First-principles data

formula; space group; case; theory; remark; result; observed
K3H2F; Immm; at 4.5 GPa; r2SCAN; -; "lowest optical phonon at the zone centre (negative if imaginary) 111.2 cm⁻¹; mean electronic relative permittivity 2.445; long-wavelength refractive index (mean over directions) 1.564"; -
tetragonal intermetallic VRu2Zn; No. 123; -; r2SCAN; -; lowest optical phonon at the zone centre (negative if imaginary) 89.40 cm⁻¹; -
trigonal In5AlN5As; No. 156; -; PET-OMAD-S (machine-learned potential); -; lowest optical phonon at the zone centre (negative if imaginary) 26.24 cm⁻¹; -
tetragonal intermetallic Co2NiAl; No. 123; at 6 gigapascals; PBEsol; -; lowest optical phonon at the zone centre (negative if imaginary) 199.2 cm⁻¹; -
rhombohedral La6IrO12 (lanthanum iridium oxide); No. 148; +2.4% [0001] uniaxial strain; HSE06; -; lowest optical phonon at the zone centre (negative if imaginary) 83.00 cm⁻¹; -
cubic AlN (aluminum nitride); No. 225; -3.6% isotropic strain within the (001) plane; PBEsol; -; "lowest optical phonon at the zone centre (negative if imaginary) 310.6 cm⁻¹; mean electronic relative permittivity 5.045; long-wavelength refractive index (mean over directions) 2.246; birefringence (extraordinary less ordinary index) 0.074"; "unstrained AlN (P63mc): electronic permittivity = 4.6; unstrained AlN (phase not stated): refractive index = 2.2 (single crystal, approximate, nearly constant over 400-600 nm)"
cubic intermetallic Pt3Rh; No. 221; -; r2SCAN; -; lowest optical phonon at the zone centre (negative if imaginary) 126.2 cm⁻¹; -
tetragonal LuSb2O4Cl; No. 123; +0.8% isotropic strain within the (100) plane; r2SCAN; -; "lowest optical phonon at the zone centre (negative if imaginary) 69.40 cm⁻¹; mean electronic relative permittivity 5.458; long-wavelength refractive index (mean over directions) 2.336"; -
tetragonal ordered KLiSe0.5Te0.5; No. 99; +2.4% [110] uniaxial strain; HISS; -; lowest optical phonon at the zone centre (negative if imaginary) 79.18 cm⁻¹; -
orthorhombic BaNi3O4 (barium nickel oxide); No. 65; -; r2SCAN; doubtful: the run may have ended in a false, metastable or unconverged electronic or spin state; lowest optical phonon at the zone centre (negative if imaginary) -83.56 cm⁻¹; -
cubic RbTaF6 (rubidium tantalum fluoride); No. 225; +2% [001] uniaxial strain, lateral dimensions fixed; r2SCAN; -; "lowest optical phonon at the zone centre (negative if imaginary) 16.14 cm⁻¹; mean electronic relative permittivity 1.642; long-wavelength refractive index (mean over directions) 1.281; birefringence (extraordinary less ordinary index) -0.002"; -
tetragonal intermetallic PtPd2Cd; No. 123; -; PET-MAD-S 1.6 (machine-learned potential); -; lowest optical phonon at the zone centre (negative if imaginary) 116.8 cm⁻¹; -